formula & space group & functional & result & measured \\
\hline
hexagonal GePdTa & P$\bar{6}$m2 & r²SCAN & density ρ 12.72 g cm⁻³; nearest-neighbor distance averaged over all atoms 2.629 Å; unit-cell parameter a 4.328 Å; cell parameter along the c axis 2.896 Å; average distance from the Ta site to its 14 nearest neighbors 2.889 Å & - \\
LiSi & P3m1 & r2SCAN+D3(BJ) & density ρ 1.722 g cm⁻³; nearest-neighbor distance averaged over all atoms 2.467 Å; unit-cell parameter a 3.765 Å; average distance from the Li site to the atoms in its nearest-neighbour shell 2.595 Å & LiSi (I41/a): density 1.852 g/cm³ \\
cubic F$_{3}$H$_{5}$Sr$_{4}$ & P$\bar{4}$3m & r²SCAN & density ρ 3.466 g cm⁻³; nearest-neighbor distance averaged over all atoms 2.517 Å; unit-cell parameter a 5.825 Å; mean F–neighbor distance (4 nearest neighbors) 2.517 Å; mean H–neighbor distance (4 nearest neighbors) 2.525 Å & - \\
tetragonal Al$_{4}$TaTi$_{2}$ & I4/mmm & r²SCAN & density ρ 5.643 g cm⁻³; nearest-neighbor distance averaged over all atoms 2.626 Å; unit-cell parameter a 6.553 Å; cell parameter along the c axis 5.272 Å; average distance from the Ta site to its 4 nearest neighbors 2.813 Å & - \\